DFT results

1. 4H-silicon carbide (space group #186), Mo incorporated on the C sublattice, 4H polytype, C(h) site, neutral, Mo relaxed off-site into an interstitial-vacancy-like configuration, defect concentration 1×10²⁰ cm⁻³: r2SCAN + T-matrix and Boltzmann transport (remark: this method missed its lab check) lattice thermal conductivity at 300 K (perpendicular to c) 141 W/(m K), lattice thermal conductivity at 300 K (along c) 128 W/(m K)